DFT results

At the PBEsol level, arsenic substituting for selenium ($\mathrm{As_{Se}}$) in a sheet of BeSe (beryllium selenide) (3.12% As) (remark: doubtful) shows a work function of 5.4 eV. At the r2SCAN level, a neutral tin-site vacancy ($\mathrm{V_{Sn}}$) (site 1 of 3) in AuCu$_2$Sn$_3$ (#164) (36-atom cell, from the pure elements) shows a formation energy of 1.6 eV. According to HSE06, the Nb$_4$CrN$_5$ (001) surface (#87) (6.5 Å film) has a density of states within about 0.2 eV of the Fermi level of 0.223 states/eV per atom, a spin polarisation near the Fermi level of 34.77 % and a largest spin moment on one atom of 3.144 μB. At the PBEsol level, TlMnAlF$_6$ (#149) shows a largest spin moment on one atom of 4.353 μB. According to r2SCAN, copper substituting for zinc ($\mathrm{Cu_{Zn}}$) (site 1 of 3) in MgZnSSe (#8) (1 in 9) has a lattice constant a of 14.83 Å, a lattice constant b of 4.004 Å, a lattice constant c of 9.501 Å, a mean distance from the doped site to its 4 nearest neighbours of 2.392 Å and a change in volume per atom of -0.470 %. At the r2SCAN level, a neutral platinum-site vacancy ($\mathrm{V_{Pt}}$) in Ti$_6$PtSn (#200) (32-atom cell) shows a mean outward shift of the defect site's first shell of neighbours of 0.077 Å and a largest shift of a host atom of 0.084 Å. At the SevenNet-l3i5 (machine-learned potential) level, a neutral aluminum-site vacancy ($\mathrm{V_{Al}}$) (8-fold site) in Rh$_5$NiAl$_4$ (#123) (40-atom cell, from the pure elements) shows a formation energy of 2.8 eV. According to SOGGA11, IrRh3Al12 (Imm2) has a density of states within about 0.4 eV of the Fermi level of 0.212 states/eV per atom and an energy of mixing from IrAl3 and RhAl3 in the P63/mmc structure of 1.717 meV/atom. According to TASK, BaPt$_2$As$_2$ (#139) has a density of states within about 0.4 eV of the Fermi level of 0.366 states/eV per atom. According to SevenNet-0 (machine-learned potential), a neutral Te vacancy (3-fold site) in GeBiTe3 (P-1) (30-atom cell, from the pure elements) (remark: doubtful: it includes the strain energy of another functional's geometry) has a formation energy of 0.6 eV. At the PBEsol level, bismuth substituting for silicon ($\mathrm{Bi_{Si}}$) (site 1 of 2) in kyanite (Al$_2$SiO$_5$) (1 in 4) shows a net spin moment of the cell of 1 μB and a largest spin moment on one atom of 0.222 μB. According to HSE06, the (001) surface of KInSe (Cmcm) (13.0 Å film) has a calculated smallest direct gap of 0.989 eV. According to HISS, Pt$_4$Zn$_3$Ga (#139) has a calculated band gap of 0.0 eV. At the mBEEF level, FrLi$_2$P (#59) shows a volume of 26 Å³/atom. According to PBEsol, the Sr$_2$MgIn$_2$ (100) surface (#127) (15.8 Å film) has a density of states within about 0.2 eV of the Fermi level of 0.890 states/eV per atom. According to rVV10, a neutral sulfur-site vacancy ($\mathrm{V_{S}}$) (site 1 of 5) in W$_3$MoS$_5$Te$_3$ (#6) (24-atom cell, from the pure elements) has a formation energy of 3.5 eV. According to HSE03, the CaLaCuTe$_3$ (010) surface (#11) (8.6 Å film) has an ionization energy of 5.1 eV. At the HSE06 level, the ScTiN (100) surface (#62) (10.6 Å film) (remark: doubtful: it includes the strain energy of another functional's geometry) shows a surface energy of 1.7 J/m2. According to MACE-MPA-0 (machine-learned potential), the NbAu$_2$Zn$_3$ (101) surface (#123) (8.3 Å film) has a surface energy of 1.1 J/m2. According to r2SCAN+rVV10, a neutral gallium-site vacancy ($\mathrm{V_{Ga}}$) (site 4 of 7) in Ga$_7$AlAs$_7$Sb (#160) (48-atom cell, from the pure elements) (remark: doubtful: it includes the strain energy of another functional's geometry) has a formation energy of 3.7 eV. At the HSE06 level, barium substituting for lanthanum ($\mathrm{Ba_{La}}$) in LaYIrZn (#216) (1 in 8) (remark: doubtful: it includes the strain energy of another functional's geometry) shows a substitution energy of 1.6 eV. According to optB86b-vdW, the La$_3$Pd (110) surface (#63) (11.0 Å film) has a density of states within about 0.4 eV of the Fermi level of 1.423 states/eV per atom. At the PBEsol level, MoAlCu$_4$ (#5) shows a density of 8.236 g/cm³, a mean distance to the nearest neighbour of 2.573 Å, a lattice constant a of 7.793 Å, a lattice constant b of 4.463 Å, a lattice constant c of 5.042 Å and a β of the conventional cell of 119.9 °. According to r2SCAN, Sb substituting for Sn (next to 3 Ag and 6 Lu) in LuAgSn (P31m) (1 in 9) has a substitution energy of -0.2 eV.